r²SCAN predicts that Ni3RuSi4 (space group No. 6) has a net moment of 0.0 μB/atom.
r²SCAN gives Pr2NbO4(AsO4) (space group No. 119) (remark: 4f moments left out) a net moment of 0.0 μB/atom.
r2SCAN+rVV10 predicts that Na6ScTa3Si6O24 (space group No. 1) has a net moment of 0.0 μB/atom.
r²SCAN predicts that SrPdTl2 (space group No. 63) has a net moment of 0.0 μB/atom.
r²SCAN predicts that Ta6OsPt (space group Pm-3) has a net moment of 0.0 μB/atom.
PBEsol predicts that La2Ni (space group Pnma) has a net moment of 0.0 μB/atom.
r²SCAN predicts that sulvanite-type copper vanadium telluride has a net moment of 0.0 μB/atom.
HSE06 gives MgAl2GeN4 (space group No. 31) a net moment of 0.0 μB/atom.
r2SCAN+rVV10 predicts that titanium(IV) carbonate (space group No. 148) has a net moment of 0.0 μB/atom.
r2SCAN+rVV10 predicts that Sc4Te5Se (space group C2/m) has a net moment of 0.0 μB/atom.
HSEsol predicts that MgCdGe2As4 (space group No. 82) has a net moment of 0.0 μB/atom.
r²SCAN predicts that LaFeGe3 (space group No. 107) has a net moment of 0.2 μB/atom.
r2SCAN+D4 gives Sb3Te4 (space group No. 166) a net moment of 0.0 μB/atom.
r2SCAN+rVV10 gives YZr2N3 (space group No. 164) a net moment of 0.0 μB/atom.
r²SCAN predicts that Hf3Fe8Ga (space group No. 160) has a net moment of 1.3 μB/atom.
r²SCAN predicts that AcCuIn4 (space group No. 63) has a net moment of 0.0 μB/atom.
r2SCAN+rVV10 predicts that Hf2Ga (space group No. 140) has a net moment of 0.0 μB/atom.
PBEsol gives Cd2GaBi5 (space group No. 8) a net moment of 0.0 μB/atom.
r²SCAN gives PdInSb (space group No. 131) a net moment of 0.0 μB/atom.
r²SCAN predicts that Hf2PdAl3 (space group P63/mmc) (remark: the magnetic order is undecided) has a net moment of 0.2 μB/atom.
r²SCAN predicts that Ti4Al3C6 (space group P63/mmc) has a net moment of 0.0 μB/atom.
r²SCAN gives Li2FePd3 (space group No. 65) a net moment of 0.7 μB/atom.
revTPSS gives SrMg4Ga2 (space group No. 65) a net moment of 0.0 μB/atom.
r²SCAN gives Li2CuAlO4 (space group No. 10) a net moment of 0.0 μB/atom.
r²SCAN gives Th3P4-type Nd3Te4 (remark: 4f moments left out) a net moment of 0.0 μB/atom.
r²SCAN predicts that AgGeSiP3 (space group Cm) has a net moment of 0.0 μB/atom.
r2SCAN+U predicts that Ba8LuCr7F40 (space group P1) (remark: the magnetic order is undecided) has a net moment of 0.2 μB/atom.
r²SCAN gives Zr2SiAsPo2 (space group P-4m2) a net moment of 0.0 μB/atom.
r2SCAN+rVV10 gives titanium pyroarsenate (space group No. 15) a net moment of 0.0 μB/atom.
r²SCAN gives Pm3Si5 (space group No. 43) (remark: 4f moments left out) a net moment of 0.0 μB/atom.
r²SCAN predicts that Tb2RuAl4Si2 (space group I4/mmm) (remark: 4f moments left out) has a net moment of 0.0 μB/atom.
r²SCAN gives Sr2Pt2Cd (space group No. 71) a net moment of 0.0 μB/atom.